Formula, Symmetry, Theory, Interband contribution to ε_2 at 0.5 eV, Interband contribution to ε_2 at 0.75 eV, Interband contribution to ε_2 at 1 eV, Interband contribution to ε_2 at 1.25 eV, Interband contribution to ε_2 at 1.5 eV, Interband contribution to ε_2 at 2 eV
YPd4GaAl2, No. 166, DFT-r2SCAN, 100, 64, 34, 26, 15, 9.0
SrCuAl, No. 12, DFT-r2SCAN, 54, 43, 29, 23, 20, 13